DFT results

| formula | system | functional | remark | result |
|---|---|---|---|---|
| Ru in place of one Si atom 2.7 Å below the Si-terminated IrSi(011) surface | axes b < a < c | r²SCAN+rVV10 on rescaled rev-vdW-DF2 geometries | the same calculation in rev-vdW-DF2 missed its lab check on pure metals; a whole plane shifted sideways, so it may depend on the slab's size | energy to replace one silicon atom with ruthenium using the elemental solids as reservoirs 3.66 eV |
| substitutional Rh at the Ni site 0.2 Å below the Al/Ni-terminated NiAl(110) surface | - | BEEF-vdW on rescaled rev-vdW-DF2 geometries | the same calculation in rev-vdW-DF2 missed its lab check on pure metals | substitution energy of Rh for Ni relative to solid Rh and ferromagnetic bulk Ni -0.75 eV; segregation energy E_seg with respect to the same type of site at a depth of 4.2 Å (negative if this site is favoured) -0.12 eV |
| Ni in place of one Cu atom 1.8 Å below the Cu(100) surface | - | r²SCAN+rVV10 on rescaled rev-vdW-DF2 geometries | the same calculation in rev-vdW-DF2 missed its lab check on pure metals | Ni-for-Cu replacement energy (reference states: ferromagnetic solid for Ni, elemental solid for Cu) 0.03 eV; segregation energy E_seg with respect to the same type of site at a depth of 5.4 Å (negative if this site is favoured) -0.01 eV |
| one C atom filling a monovacancy 2.1 Å beneath the Ru(0001) surface | C shifts off the site during geometry optimization | r²SCAN+rVV10 on rescaled rev-vdW-DF2 geometries | the same calculation in rev-vdW-DF2 missed its lab check on pure metals | substitution energy of C for Ru (C referenced to gas-phase CH4 minus 2 H2, Ru to solid Ru) 4.30 eV; segregation energy E_seg with respect to the same type of site at a depth of 4.2 Å (negative if this site is favoured) -0.46 eV |
| single substitutional Al impurity in the surface plane of Rh(100) | - | BEEF-vdW on rescaled rev-vdW-DF2 geometries | the same calculation in rev-vdW-DF2 missed its lab check on pure metals | energy to replace one rhodium atom with aluminum using the elemental solids as reservoirs -1.85 eV; segregation energy E_seg with respect to the same type of site at a depth of 3.7 Å (negative if this site is favoured) -0.16 eV |
| substitutional I at the Rh site 2.3 Å below the Al/Rh-terminated RhAl(110) surface | - | BEEF-vdW on rescaled rev-vdW-DF2 geometries | the same calculation in rev-vdW-DF2 missed its lab check on pure metals; metastable, as a structure with a displaced host atom lies over 1 eV lower | energy to replace one rhodium atom with iodine, referred to gaseous HI less half a molecule of H2 and to solid rhodium 5.77 eV; segregation energy E_seg with respect to the same type of site at a depth of 4.3 Å (negative if this site is favoured) -1.28 eV |
| single As impurity on a lattice site in the uppermost plane of the stepped (321) surface of Mo | - | RPBE on rescaled rev-vdW-DF2 geometries | the same calculation in rev-vdW-DF2 missed its lab check on pure metals | substitution energy E_sub with AsH3 gas minus 3/2 H2 as the As reservoir and solid Mo as the Mo reservoir -2.76 eV; segregation energy E_seg with respect to the same type of site at a depth of 4.0 Å (negative if this site is favoured) -2.96 eV |
| MnP-type RhSi(011) slab with one As-for-Si substitution 1.4 Å from its Si-terminated surface | indexed with b < a < c | BEEF-vdW on rescaled rev-vdW-DF2 geometries | the same calculation in rev-vdW-DF2 missed its lab check on pure metals | substitution energy E_sub with AsH3 gas minus 3/2 H2 as the As reservoir and solid Si as the Si reservoir -0.13 eV; segregation energy E_seg with respect to the same type of site at a depth of 4.2 Å (negative if this site is favoured) -0.17 eV |
| one H atom filling a monovacancy 4.4 Å beneath the Ir(111) surface | H sits at the side of the vacancy, whose formation is included | rev-vdW-DF2 | this method missed its lab check on pure metals | substitution energy (H taken from gaseous ½ H2, Ir returned to solid Ir) 2.16 eV |
| one Pt atom filling a monovacancy 4.6 Å beneath the W(100) surface | - | BEEF-vdW on rescaled rev-vdW-DF2 geometries | the same calculation in rev-vdW-DF2 missed its lab check on pure metals | energy to replace one tungsten atom with platinum using the elemental solids as reservoirs 0.86 eV |
| Cl_Ti defect at a depth of 4.6 Å in Si/Ti-terminated C54-TiSi2(131) | lattice parameters a < b < c, Cl moves off the lattice site on relaxation | RPBE on rescaled rev-vdW-DF2 geometries | the same calculation in rev-vdW-DF2 missed its lab check on pure metals; a host atom moved far off its site; metastable, as a structure with a displaced host atom lies lower | energy to replace one titanium atom with chlorine, referred to gaseous HCl less half a molecule of H2 and to solid titanium 5.54 eV |
| Mg in place of one Nb atom 4.6 Å below the Nb(110) surface | - | BEEF-vdW on rescaled rev-vdW-DF2 geometries | the same calculation in rev-vdW-DF2 missed its lab check on pure metals | energy to replace one niobium atom with magnesium using the elemental solids as reservoirs 0.81 eV |